Within DFT-r2SCAN, a neutral Lu monovacancy (site 2 of 2) in rhombohedral YLu₂ScO₆ (R3) (30-atom cell) is found to have a theoretical largest E_g near the Fermi energy of 4.303 eV and a theoretical gap between the highest occupied and lowest unoccupied levels of 0.000 eV.